DFT results

hexagonal BaPd2Au3 [P6/mmm], (10-10) surface plane, slab: large by RPBE → adsorption energy of atomic sulfur at the GGA-RPBE level -1.15 eV
rhombohedral Nd2Zn15Ge2 [R-3m], (10-11) surface plane, slab: large by RPBE (remark: relaxed again to a volume 8% larger than its try's) → adsorption energy of atomic sulfur at the GGA-RPBE level -1.66 eV
tetragonal DyPd5Ge [P4/mmm] by RPBE → adsorption energy of atomic sulfur at the GGA-RPBE level -1.391 eV
orthorhombic CaNiGe2 [Cmcm], (131) surface plane, slab: large by RPBE → adsorption energy of atomic sulfur at the GGA-RPBE level -1.343 eV
tetragonal TiPt8 [I4/mmm], (110) surface plane, slab: large by RPBE → adsorption energy of atomic sulfur at the GGA-RPBE level -1.63 eV
Hf2Ag [I4/mmm], (103) surface, slab: large by RPBE → adsorption energy of atomic sulfur at the GGA-RPBE level -3.19 eV
TlSe-type InGaSe2 [I4/mcm], (110) surface by RPBE (remark: relaxed again to a volume 10% larger than its try's) → adsorption energy of atomic sulfur at the GGA-RPBE level 0.87 eV, RPBE adsorption energy difference E_ads(H) − E_ads(S) 0.41 eV
hexagonal Ti6GaGe [P-6m2] by RPBE (remark: −3.62 eV on another face) → adsorption energy of atomic sulfur at the GGA-RPBE level -2.92 eV